formula & case & method & remark & ΔE_rxn of the conversion [eV] \\
\hline
clean wurtzite ZnO(10-10) surface & reaction Zn* + GaCl3(g) → [1 Ga in Zn's place, with 1 Cl adsorbed]* + ZnCl2(g) at a top Zn atom (originally bonded to 3 O), 1.34 nm² cell & HSE06-D3(BJ)//r2SCAN+rVV10 & not checked against measurements & -1.46 \\
bare β-Ga2O3(010) & reaction Ga* + B(CH3)3(g) → [1 B in Ga's place]* + Ga(CH3)3(g) at a top Ga atom (originally bonded to 3 O), 1.37 nm² cell & HSE06-D3(BJ)//r2SCAN+rVV10 & not checked against measurements; the surface is metastable, as it has a lower form & -0.91 \\
clean α-Al2O3(0001) surface & reaction Al* + TaCl5(g) → [1 Ta in Al's place, with 2 Cl adsorbed]* + AlCl3(g) at a top Al atom (originally bonded to 3 O), 1.37 nm² cell & rev-vdW-DF2//r2SCAN+rVV10 & not checked against measurements & -2.04 \\
clean SnO2(110) (rutile) & reaction Sn* + TiCl4(g) → [1 Ti in Sn's place]* + SnCl4(g) at a top Sn atom (originally bonded to 5 O), 1.29 nm² cell & HSE06-D3(BJ)//r2SCAN+rVV10 & not checked against measurements; sensitive to the slab's thickness & -0.80 \\
bare MgO(100) surface & reaction Mg* + GaCl3(g) → [1 Ga in Mg's place, with 1 Cl adsorbed]* + MgCl2(g) at a top Mg atom (originally bonded to 5 O), 1.41 nm² cell & rev-vdW-DF2//r2SCAN+rVV10 & not checked against measurements & 0.47 \\